First-principles data

At the r²SCAN+rVV10 level, rhombohedral Pd2Te3 (space group R-3m) shows a shear modulus of 28 GPa and a Young's modulus of 74 GPa.
According to r²SCAN, tetragonal CaNi2Si2(103) (space group I4/mmm) (spin-paired calculation) has a work function of 3.84 eV.
At the r²SCAN level, the (113) surface of CuBe3 (space group P-4m2) shows a surface energy of 2.47 J/m².
At the r²SCAN level, KCu3Zr2O6 (space group P63/mcm) shows a magnetic moment of 0.00 μB per atom.
When CsI (Pm-3m) is measured, the electron affinity is 0.1 eV and the ionisation energy is 6.45 eV (photoelectric threshold). According to r²SCAN+rVV10, B2 caesium iodide(110) has a semilocal electron affinity of 0.93 eV and a semilocal ionisation energy of 5.45 eV.
According to a learned potential, harmonic, on a structure that the potential relaxed and DFT didn't, Ba3YIn2O4 (space group P21/m) has a lowest optical phonon at Γ (negative if imaginary) by a learned potential of 31 cm⁻¹, a highest phonon at Γ without the LO shift by a learned potential of 606 cm⁻¹, a lowest phonon among the waves that double the cell (negative if imaginary) by a learned potential of -20 cm⁻¹, a most imaginary phonon (negative, or 0 if there is none) by a learned potential of -20 cm⁻¹ and a top of the phonon spectrum by a learned potential of 696 cm⁻¹.
According to r²SCAN, tetragonal Y10Pt5Sb (space group P4/nbm) has a volume of 24.9 Å³ per atom.
At the r²SCAN level, rhombohedral Ta6Au5C4 (space group R-3m) shows a volume of 14.4 Å³ per atom.